[HISS] vacant O site in amorphous In–Ga–Zn oxide (In:Ga:Zn = 1:2:1) (remark: a learned potential made the glass; not checked against measurements): σ(Em) for long-range migration from the deepest site, over samples, q = +2 = 0.23 eV
[r²SCAN] indium [I4/mmm], body-centred tetragonal structure, in tension along [100], other stresses relaxed (remark: in r2SCAN the structure is unstable, or nearly so, even before it's strained; past the peak, where the crystal may have given way): spacing of the In-In neighbours stretched most by the load at 2.8% strain in tension = 3.318 Å
[HISS] an O vacancy near the interface of Al2O3 on Si(001), 1.4 Å into the amorphous Al2O3 from interface 1, the upper (001) face of Si against Al2O3, at a site bonded to 2 Al + 1 Si, Fermi level at the VBM of Si, against O2 molecules (remark: one site in one model; a lower structure may be missing; not checked against measurements): ΔEf, charge state +2 = 4.80 eV
[harmonic transition-state theory on rev-vdW-DF2] decomposition of chemisorbed or physisorbed CH2NH to surface-bound CHNH and H on N/Ti-terminated TiN(100) (remark: this method missed its lab check on barriers): log10 of the forward rate constant in s⁻¹ at 200 °C = 0.3, log10 of the forward rate constant in s⁻¹ at 300 °C = 2.2, log10 of the forward rate constant in s⁻¹ at 400 °C = 3.6, log10(k_rev/s⁻¹) at 300 °C, per site at unit coverages = 8.1, log10 of the probability of reaction per surface impingement from the gas at 300 °C = -5.6
[BEEF-vdW on rescaled rev-vdW-DF2 geometries] outward S diffusion at Ir(111), 1.7 S atoms/nm², from its most stable site up to 2.15 Å deep to that on the surface (remark: not checked against measurements; metastable, as a structure with a displaced host atom lies lower): overall classical barrier height (ZPE excluded) = 0.03 eV
[transition-state theory with Eckart tunneling on ωB97M-V//ωB97X-D3(BJ)] RhCl(PF3)2 + CH3CH2I → Rh(C2H5)ClI(PF3)2 (gas phase, oxidative addition) (remark: this method missed its lab check on rates; may be far slower at low pressure; backside and radical paths weren't searched): log10 of the high-pressure-limit rate constant (cm³ molecule⁻¹ s⁻¹) at 100 °C = -17.1, log10 of the high-pressure-limit rate constant (cm³ molecule⁻¹ s⁻¹) at 200 °C = -16.8, log10 of the high-pressure-limit rate constant (cm³ molecule⁻¹ s⁻¹) at 300 °C = -16.6, log10 of the high-pressure-limit rate constant (cm³ molecule⁻¹ s⁻¹) at 400 °C = -16.4
[DD-RSH-CAM] In4AsP3 [P-43m], interstitial Mg, an ordered alloy: minimum Mg–P interatomic distance in charge state +2 = 2.54 Å
[r²SCAN] amorphous In-Ga-O with In:Ga = 1:2, O atom (bonded to 2 In and 1 Ga; 2.03 Å from the defect) at an O vacancy (charge 0; the missing O was bonded to 4 In; nearest metals In at 1.9 Å, In at 2.1 Å, In at 2.2 Å, Ga at 3.3 Å and In at 3.6 Å) (remark: not checked against measurements; a learned potential made the glass; with the core hole its sign may differ): initial-state O 1s core-level binding energy shift relative to the O average in the defect-free film = -0.21 eV, initial-state contribution to the O 1s binding energy shift, referenced to the same atom with no defect present = 0.17 eV
[r2SCAN on HSE06 geometries] monoclinic zirconium oxide, N atom occupying an O lattice site (N_O), charge +2, spin 1/2, on the O site with 3 Zr at a mean 2.09 Å, about C1 symmetry, nucleus: O with 3 Zr at 2.07 to 2.18 Å, 2.63 Å from the atom with the most spin (remark: in a test radical the isotropic part was over 25% off the all-electron value): Fermi contact hyperfine coupling a_iso of ¹⁷O = -6.99 MHz, anisotropic ¹⁷O hyperfine coupling constant b (A∥ = a + 2b) = -5.34 MHz
[r2SCAN+rVV10] 4H-SiC(0001), with one H on each top Si atom, etch step (*C)3SiH + H2O(g) → (*C)3Si(OH) + H2(g) (H2O replacing H), 0.98 nm² cell (remark: on the hexagonally stacked one of this polytype's two terraces; charges from the smooth valence density): atoms-in-molecules charge on the reacting silicon atom in the transition structure = 2.80 e, atoms-in-molecules charge on the reacting oxygen atom in the transition structure = -1.38 e
[ωB97M-V/C-PCM//B3LYP-D4] the aqueous cleavage of the Ge-Si bond of Ge(SiH3)(OH)2-SiH3 (a cluster model of SiGe) by F⁻, 4 further explicit waters, etchant at 1 mol/L, associative path (remark: this method missed its lab check; ωB97M-V's barriers for Ge and SiGe are far above those from measured etch rates): ΔG‡ at 25 °C (maximum rise in G from the reactants or any prior minimum) = 120.0 kJ mol⁻¹, log10 of the reaction rate per bond in 1/s from the Eyring equation at 25 °C with 1 M etchant = -8.2
[HSE06-D3(BJ) on r2SCAN+rVV10 geometries] single-layer CdBr2 stacked on single-layer InSe in the parallel AbbA CaB arrangement, sites lettered from the bottom, anions in capitals, strained to a common lattice (remark: not checked against measurements; sensitive to the layer spacing, which this method didn't relax): ΔE_stack (reference: AbbA BcA) = -2.16 meV per unit cell
[RPBE//r2SCAN+rVV10] amorphous InGaZnO4 with 6.9 OH per nm², reaction O-H* + O-WF5* → (O)2WF4* + HF (later ligand exchange; following O-H* + WF6 → O-WF5* + HF; the grafted W is bonded to one O and one OH of the surface), 1.16 nm² cell (remark: r2SCAN+rVV10 missed its lab check on barriers; one patch of a glass that a learned potential made): energy barrier = 0.70 eV, ΔE‡_rev (adsorbed products) = 1.25 eV
[RPBE//r2SCAN+rVV10] H-covered Si(111) surface, apart from the reacting sites, reaction SiCl4(g) → SiCl3* + Cl* (dissociative adsorption) at two neighbouring top atoms (bare Si and bare Si), 1.15 nm² cell (remark: r2SCAN+rVV10 missed its lab check on barriers): activation barrier relative to the adsorbed state = 0.59 eV, TS energy vs. separated reactants = 0.79 eV, reverse barrier = 2.44 eV, energetic span of the reaction path (largest rise from any state to a later one) = 0.79 eV
[HSE06] Ga-site Si with added H close to the a-SiO2/a-InGaZnO4 interface, 2.5 Å into the amorphous InGaZnO4 from interface 1 (remark: one site in one model; not checked against measurements): detachment energy of hydrogen as a free atom when the Fermi level lies at the valence band edge of amorphous InGaZnO4 = 5.15 eV, energy required to remove the H atom to a free atom, with the Fermi level at midgap of amorphous InGaZnO4 = 3.84 eV, energy gain on capture of a free H atom (positive if bound), Fermi level at the a-InGaZnO4 conduction band minimum = 2.52 eV
[PBE0-D3(BJ)/SMD//B3LYP-D4] H3PO4-assisted aqueous Si–N bond hydrolysis at Si(OH)2-NH in the cyclic silicon nitride cluster model Si(OH)2NH(SiH2NH)2, 3 further explicit waters, etchant at 1 mol/L, associative path (remark: this method missed its lab check): ΔG(separated reactants → reactant complex) at 25 °C = 5.1 kJ mol⁻¹, ΔG‡(TS1) vs. separated reactants (Si–O formation, 25 °C) = 41.7 kJ mol⁻¹, free-energy difference at 25 °C (first intermediate, an adduct, minus separated reactants) = 20.2 kJ mol⁻¹, relative Gibbs energy of the adduct INT2 (25 °C, separated reactants as zero) = 18.2 kJ mol⁻¹, G_rel of the 3rd TS (H transfer, T = 25 °C, zero at separated reactants) = 24.4 kJ mol⁻¹, ΔG(INT3, adduct) vs. separated reactants at 25 °C = 20.4 kJ mol⁻¹
[LAK on r2SCAN geometries] amorphous Ga-Zn-O with Ga:Zn = 5:1, O atom (bonded to 2 Ga and 1 Zn; 3.90 Å from the defect) at an O vacancy (charge +2; the missing O was bonded to 3 Ga and 1 Zn; nearest metals Ga at 2.1 Å, Ga at 2.3 Å, Ga at 2.8 Å, Zn at 2.9 Å and Ga at 3.1 Å) (remark: such values missed their lab check; a learned potential made the glass; includes a lasting rearrangement of the glass): ¹⁷O quadrupolar coupling constant C_Q = 4.61 MHz
[r²SCAN] BN [F-43m], H migration by the interstitial mechanism, path: the lowest for long-range travel, charge +1 (remark: not checked against measurements): lowest principal value of the elastic dipole difference, saddle point minus orientation-averaged ground state (positive = expansive) = -6.8 eV, ΔP2 (ΔP1 ≤ ΔP2 ≤ ΔP3), principal values of the saddle-point elastic dipole minus the orientation-averaged ground-state dipole, positive = expansive = -4.0 eV, ΔP_max, largest principal elastic dipole of the transition state after subtracting the orientation-averaged ground-state dipole (positive for dilatation of the crystal) = -1.3 eV
[rev-vdW-DF2//r2SCAN+rVV10] SiMeCl3 adsorbed on hydroxylated monoclinic HfO2(-111), with 2.3 terminal OH and 2.3 bridging OH per nm², coverage 0.76 per nm², reacted: split into SiCH3Cl2 (on Hf and O) and Cl (on Hf), 1 Si-Cl bond opened (remark: not checked against measurements; other products may be lower): reactive adsorption energy from the gas (negative if exothermic) = -2.07 eV
[a collision-limit estimate on ωB97M-V//PBE0-D3(BJ) with Lindemann falloff] gas-phase reaction CH3CCN(CH3)CH3 → CH3N(CH3)CCCH2 + H (remark: not checked against measurements): upper-limit log10 k (k in s⁻¹) at 300 °C with 100 Pa of N2 as bath gas = -16.2
[HSE06 on r2SCAN+rVV10 geometries] polar orthorhombic (Pca21) ZrO2 with Y on 6.25% of the cation sites and F on 3.12% of the anion sites, stress-free, one quasi-random Zr30Y2O62F2 cell, uniform polarization reversal through the tetragonal structure: calculated bandgap (at the transition state) = 5.80 eV
[transition-state theory on optB88-vdW//r2SCAN+rVV10] pristine C54-TiSi2(001), reaction MoO2Cl2 → MoO2Cl* + Cl* at a full inhibitor layer of (dimethylamino)trimethylsilane (bound by SiMe3(NMe2) → SiC3H9* + C2H6N*; 1.3 per nm²), less one molecule per cell,, 1.57 nm² cell, gas at 10 Pa (remark: not checked against measurements; its electronic state is in doubt; the product can fall back, so it assumes a further step that takes 1 s; the slab has a lower form; with estimated vibrations): lg(r_net / s⁻¹) per site, competing pathways excluded, T = 250 °C = -2.6, lg(r_net / s⁻¹) per site, competing pathways excluded, T = 400 °C = -2.0, lg(r_net / s⁻¹) per site, competing pathways excluded, T = 550 °C = -1.7
[DD-PBE0] hydrogen interstitial in a-Ga2O3, 180-atom sample no. 3 (remark: a learned potential made the glass; not checked against measurements): charge transition level ε(+1/-1) below the CBM using the lowest-energy site of each charge state (-1 state restricted to the hydride) = 0.24 eV, energy of the conduction band minimum relative to the (+1/-1) transition level, between each charge state's most favourable site = 0.35 eV
[RPBE//rev-vdW-DF2] reaction BF* + H* → HF* + B* on Ru(0001): activation energy Ea (reference: reactants adsorbed separately) = 2.47 eV